Computed values

According to SevenNet-0 (machine-learned potential), Cs<sub>4</sub>GaPCl<sub>12</sub> [R-3m] (remark: doubtful: it relaxed to a cell whose proportions differ from the given one's by over 8%) has a mean atomic volume of 35 Å3/atom.